{"compound": "D022 VAl3", "space_group": "I4/mmm", "system": "(101) surface, ending in Al over V", "method": "r²SCAN", "E_vac − EF [eV]": 4.35}
{"compound": "intermetallic Y2RuPt", "space_group": "P4/mmm, No. 123", "system": "(001) facet, outermost layer Y, subsurface Ru", "method": "r²SCAN", "E_vac − EF [eV]": 2.97}
{"compound": "Au2InGa", "space_group": "P21/m", "system": "(100) surface, ending in 2 Au over In", "method": "r²SCAN", "E_vac − EF [eV]": 4.31}
{"compound": "titanium tantalum oxide Ti15TaO32", "space_group": "P-4m2, No. 115", "system": "(001) facet, outermost layer 4 O, subsurface 4 Ti, 4 O, 4 O and Ti3Ta", "method": "r2SCAN+U", "E_vac − EF [eV]": 3.66}
{"compound": "intermetallic PdSn3", "space_group": "Cmce, No. 64", "system": "(001) facet, outermost layer 2 Pd, subsurface 3 Sn", "method": "r²SCAN", "E_vac − EF [eV]": 4.33}
{"compound": "LaAuIn", "space_group": "P-62m", "system": "(10-10) surface, ending in La over Au", "method": "r²SCAN", "E_vac − EF [eV]": 2.99}
{"compound": "intermetallic SrPt3Al2", "space_group": "P6/mmm, No. 191", "system": "(10-10) facet, outermost layer Al, subsurface 2 Pt", "method": "r²SCAN", "E_vac − EF [eV]": 4.25}
{"compound": "titanium oxide Ti3O", "space_group": "P-31c, No. 163", "system": "(11-22) facet, outermost layer 3 Ti, subsurface 2 O", "method": "r²SCAN", "E_vac − EF [eV]": 3.78}
{"compound": "U2W3Si4", "space_group": "P21/c", "system": "(100) surface, ending in Si over U", "method": "r²SCAN", "E_vac − EF [eV]": 3.78}
{"compound": "intermetallic BaAu2", "space_group": "P6/mmm, No. 191", "system": "(0001) facet, outermost layer a half-occupied layer of Ba, subsurface 2 Au", "method": "r²SCAN", "E_vac − EF [eV]": 1.78}
{"compound": "Tb2Rh3Sn5", "space_group": "Cmc21", "system": "(001) surface, ending in Sn over RhSn", "method": "r²SCAN", "E_vac − EF [eV]": 4.57}
{"compound": "CoLaAsN", "space_group": "P4/nmm, No. 129", "system": "(001) facet, outermost layer As, subsurface 2 Co", "method": "r²SCAN", "E_vac − EF [eV]": 4.71}
{"compound": "niobium cobalt boride NbCo2B", "space_group": "P2_1/c, No. 14", "system": "(010) facet, outermost layer 2 Co, subsurface NbB", "method": "r²SCAN", "E_vac − EF [eV]": 4.32}
{"compound": "calcium bismuth oxide Ca10Bi4O3", "space_group": "I4/mmm, No. 139", "system": "(101) facet, outermost layer CaO, subsurface Ca, CaO and Ca", "method": "r2SCAN+rVV10", "E_vac − EF [eV]": 2.97}
{"compound": "anti-CdI2-type ditantalum carbide", "system": "(01-11) facet, outermost layer Ta, subsurface C", "method": "r²SCAN", "E_vac − EF [eV]": 4.46}
{"compound": "Magnéli phase V5O9", "system": "(010) facet, outermost layer O, subsurface 2 O", "method": "r²SCAN", "E_vac − EF [eV]": 4.92}